ordered MoS₀.₇₅Se₁.₂₅ (P3m1, no. 156), biaxially strained by -1.6% in the (0001) plane | PBE0@PBE | computed band gap E_g: 1.6 eV
W2Mo3N5 (P-6m2), +1.6% biaxial strain in the (0001) plane | PET-MAD-S 1.6 (machine-learned potential) | V/N: 10 Å³ per atom
In₂AlP₂As (P3m1, no. 156), at a pressure of 1.5 GPa | DFT (r2SCAN) | V/N: 24 Å³ per atom
ordered Ta₀.₅Nb₀.₅N (P3m1, no. 156), +2% uniaxial deformation along [112̄0] | rSCAN | V/N: 11 Å³ per atom